Task: estimate the DFT-r2SCAN result for the (001) surface plane of tetragonal GaSb (gallium antimonide) in P4_2/mnm (4.3 Å film).
Answer: specific surface energy 0.42 J/m²

Task: estimate the DFT-HSE06 result for the (100) surface plane of orthorhombic WCr2MnO8 in Cmmm (9.5 Å film) (remark: not the ground state; doubtful: it includes the strain energy of another functional's geometry).
Answer: specific surface energy 1.37 J/m²

Q: What does DFT-r2SCAN give for the (010) surface plane of monoclinic AlNi2P in P2_1/c (13.6 Å film)?
A: The specific surface energy is 1.54 J/m².

Task: estimate the DFT-r2SCAN result for the (001) surface plane of orthorhombic Pt6MnTi5 in Immm (17.6 Å film) (remark: doubtful).
Answer: specific surface energy 2.23 J/m²